Computed values

1. Fe2Ni3 in C2/m: DFT-r2SCAN cell volume per atom 11.1 Å^3/atom
2. Zr₆N₅ in C2/m: DFT-r2SCAN cell volume per atom 13.2 Å^3/atom
3. SnIn₂MgN₄ in I4̄2m: DFT-r2SCAN cell volume per atom 14.8 Å^3/atom
4. AlCaLiN₂ in P2₁/c: r2SCANh cell volume per atom 11.3 Å^3/atom